{"formula": "TiTaNbC3", "sg": "I4mm", "case": "+1.6% biaxial strain in the (001) plane, other dimensions held", "xc": "r²SCAN", "mean distance to the nearest neighbour [Å]": 2.176, "shortest distance from Ti to its first shell of neighbours [Å]": 2.185, "longest distance from Ti to its first shell of neighbours [Å]": 2.254}
{"formula": "TlInH2O2", "sg": "Amm2", "case": "on the lattice of KInH2O2", "xc": "rev-vdW-DF2", "mean distance to the nearest neighbour [Å]": 1.450, "mean distance from the Tl site to its first shell of neighbours [Å]": 2.512}
{"formula": "α-quartz SiO2", "sg": "P3121", "case": "+3% biaxial strain in the (11-20) plane, other dimensions held", "xc": "PBE", "mean distance to the nearest neighbour [Å]": 1.626, "shortest distance from O to its first shell of neighbours [Å]": 1.624, "longest distance from O to its first shell of neighbours [Å]": 1.629}
{"formula": "MgBr2", "sg": "Cmcm", "case": "in the MgCl2 lattice", "xc": "PBEsol", "mean distance to the nearest neighbour [Å]": 2.415, "mean distance from the Br site to its first shell of neighbours [Å]": 2.446}
{"formula": "Y2ScInN4", "sg": "P2/m", "case": "-2.4% (001) biaxial strain, out-of-plane dimension fixed", "xc": "PBEsol", "mean distance to the nearest neighbour [Å]": 2.291, "shortest distance from N to its first shell of neighbours [Å]": 2.263, "longest distance from N to its first shell of neighbours [Å]": 2.386}
{"formula": "ZrS", "sg": "P63/mmc", "case": "on the lattice of TiS", "xc": "PBEsol", "mean distance to the nearest neighbour [Å]": 2.448, "mean distance from the Zr site to its 6 nearest neighbours [Å]": 2.448}
{"formula": "Ga2AlInAs3Sb", "sg": "Pmm2", "case": "-4.5% (010) biaxial strain, out-of-plane dimension fixed", "xc": "PBEsol", "mean distance to the nearest neighbour [Å]": 2.440, "shortest distance from Al to its first shell of neighbours [Å]": 2.395, "longest distance from Al to its first shell of neighbours [Å]": 2.403}
{"formula": "Ta2Nb4AsP5", "sg": "Cm", "case": "+1% strain along the [001] axis, no transverse cell relaxation", "xc": "PBE", "mean distance to the nearest neighbour [Å]": 2.553, "shortest distance from P to its first shell of neighbours [Å]": 2.538, "longest distance from P to its first shell of neighbours [Å]": 2.581}
{"formula": "LuAlTa2Se8", "sg": "Cm", "case": "in the LuScTa2Se8 lattice", "xc": "PBE", "mean distance to the nearest neighbour [Å]": 2.477, "mean distance from the Al site to its 5 nearest neighbours [Å]": 2.522}
{"formula": "GeSiC", "sg": "Imm2", "case": "+2% (001) biaxial strain, out-of-plane dimension fixed", "xc": "PBEsol", "mean distance to the nearest neighbour [Å]": 2.070, "shortest distance from C to its first shell of neighbours [Å]": 1.997, "longest distance from C to its first shell of neighbours [Å]": 2.068}
{"formula": "Sc2InN3", "sg": "I4/mmm", "case": "+1.5% strain along the [110] axis, no transverse cell relaxation", "xc": "r²SCAN", "mean distance to the nearest neighbour [Å]": 2.237, "shortest distance from Sc to its first shell of neighbours [Å]": 2.216, "longest distance from Sc to its first shell of neighbours [Å]": 2.313}
{"formula": "Al2NP", "sg": "P3m1", "case": "+1.5% (0001) biaxial strain, out-of-plane dimension fixed", "xc": "PBE", "mean distance to the nearest neighbour [Å]": 2.056, "shortest distance from N to its first shell of neighbours [Å]": 1.920, "longest distance from N to its first shell of neighbours [Å]": 2.104}
{"formula": "Na2SnTeO6", "sg": "R-3", "xc": "PBEsol", "remark": "doubtful", "mean distance to the nearest neighbour [Å]": 2.017, "lattice constant c [Å]": 13.41, "mean distance from the Te site to its 6 nearest neighbours [Å]": 1.936}
{"formula": "GaTe", "case": "sheet", "xc": "PBE", "mean distance to the nearest neighbour [Å]": 2.588, "height between the outermost atoms [Å]": 5.013, "lattice constant a [Å]": 4.138, "mean distance from the Te site to its 3 nearest neighbours [Å]": 2.707}
{"formula": "InSbTe3", "case": "2D sheet, isotropic in-plane strain of +1.5%", "xc": "PBEsol", "mean distance to the nearest neighbour [Å]": 2.972, "height between the outermost atoms [Å]": 6.950, "shortest distance from In to its first shell of neighbours [Å]": 2.875, "longest distance from In to its first shell of neighbours [Å]": 3.140}
{"formula": "GeSiCSn", "sg": "Cm", "case": "+1.5% (001) biaxial strain, out-of-plane dimension fixed", "xc": "r²SCAN", "mean distance to the nearest neighbour [Å]": 2.098, "shortest distance from C to its first shell of neighbours [Å]": 1.803, "longest distance from C to its first shell of neighbours [Å]": 1.874}